DFT results

tetragonal Al$_3$GaIn$_2$P$_6$ in P$\bar{4}$m2, -3% biaxial strain in (110), no Poisson relaxation by HSE06@PBE → theoretical band gap 2.02 eV